Calculated properties

r²SCAN, for the best-conducting or the mean polarisation run on NbNiAs in No. 62 (remark: above a zero of ε1 at 0.19 eV that is too damped to count) finished: energy of the lowest plasmon for the best-conducting or the mean polarisation = 22.01 eV